We ran MACE-MPA-0 (machine-learned potential) on the VScSi4(110) surface (F222) (film thickness 8.4 Å) and found that its surface formation energy is 1.71 J m⁻².

We ran PET-OMat-S (machine-learned potential) on the ordered Sn0.5Ge0.5(100) surface (C2/m) (film thickness 5.4 Å) and found that its surface formation energy is 0.28 J m⁻².

We ran SevenNet-0 (machine-learned potential) on the NiHfSi2(100) surface (Pmn21) (film thickness 3.8 Å) and found that its surface formation energy is 1.28 J m⁻².

We ran GGA-PBEsol on the Ti2ZrN3(001) surface (Immm) (film thickness 4.6 Å) (remark: doubtful: it includes the strain energy of another functional's geometry) and found that its surface formation energy is 3.30 J m⁻².

When the GeNiSi(110) surface (F-43m) (film thickness 3.9 Å) is calculated with LDA (remark: doubtful: it includes the strain energy of another functional's geometry), the surface formation energy is 1.33 J m⁻².

We ran LDA on the chalcopyrite-type ZnGeP2(110) surface (film thickness 3.9 Å) and found that its surface formation energy is 0.83 J m⁻².

When the NiCoRu(010) surface (P21/m) (film thickness 6.4 Å) is calculated with vdW-DF (remark: doubtful: it includes the strain energy of another functional's geometry), the surface formation energy is 2.43 J m⁻².

When the MoZrN2(11-20) surface (P-6m2) (film thickness 7.3 Å) is calculated with GGA-PBEsol, the surface formation energy is 2.33 J m⁻².